First-principles data

formula	space group	functional	result
Sc₅TiZn₄	P4/mmm	r2SCAN meta-GGA	electrons per atom (filled shells, Sc 3d) 2.1; band centre from the Fermi level (filled shells, Sc 3d) -1.42 eV; electrons per atom (filled shells, Ti 3d) 2.9; band centre from the Fermi level (filled shells, Ti 3d) -0.82 eV; electrons per atom (filled shells, Zn 3d) 9.9; band centre from the Fermi level (filled shells, Zn 3d) -7.23 eV
Pd₂SnP	Pnma	r2SCAN meta-GGA	electrons per atom (filled shells, Pd 4d) 9.2; band centre from the Fermi level (filled shells, Pd 4d) -3.88 eV; electrons per atom (filled shells, Sn 5s) 1.5; band centre from the Fermi level (filled shells, Sn 5s) -7.44 eV; electrons per atom (filled shells, Sn 5p) 2.4; band centre from the Fermi level (filled shells, Sn 5p) -3.27 eV
Y₄GaTe₃	P2/c	r²SCAN+rVV10	electrons per atom (filled shells, Y 4d) 2.1; band centre from the Fermi level (filled shells, Y 4d) -2.87 eV; electrons per atom (filled shells, Ga 4s) 1.2; band centre from the Fermi level (filled shells, Ga 4s) -6.13 eV; electrons per atom (filled shells, Ga 4p) 2.7; band centre from the Fermi level (filled shells, Ga 4p) -1.26 eV
Fr₃La(AsO₄)₂	P-3m1	r2SCAN meta-GGA	electrons per atom (filled shells, As 4p) 1.2; band centre from the valence band top (filled shells, As 4p) -3.95 eV; electrons per atom (filled shells, O 2p) 5.0; band centre from the valence band top (filled shells, O 2p) -1.60 eV